Computed values

r²SCAN+D4 run on BSe (Cmc21) finished: bulk modulus = 44 GPa
r2SCAN run on BeGeN2 (Pbam) finished: bulk modulus = 208 GPa